Calculations on MgZn2Si3N6 in P31m with HSE06+D3(BJ) (remark: doubtful: it includes the strain energy of another functional's geometry) yield a mixing energy relative to ZnSiN$_{2}$ and MgSiN$_{2}$ in the P3m1 structure of -7.664 meV/atom.